Simulation summary

rev-vdW-DF2//r2SCAN+rVV10 predicts that the reaction [C6H5O3P]H* + Hf(NMe2)4 → [C6H5O3P]Hf(NMe2)3* + HNMe2 (Hf(NMe2)4 = tetrakis(dimethylamido)hafnium) at a full inhibitor layer of phenylphosphonic acid (bound by PhPO3H2 + OH* → PC6H5O3* + H* + H2O; 3.3 per nm²) on amorphous HfO₂ surface with an OH density of 6.7 nm⁻² (1.19 nm² cell) (remark: not checked against measurements; one patch of a glass that a learned potential made; the top may be a constrained point on the way into the layer) has a transition-state energy (relative to the separated reactants) of 0.31 eV.